Simulation summary

| compound | symmetry | system | functional | site-projected magnetic moment of the outermost Ti atoms [Bohr magnetons] |
|---|---|---|---|---|
| TlTi5Se8 (100) | C2/m, monoclinic | outermost layer Se, subsurface Ti | r2SCAN | 0.42 |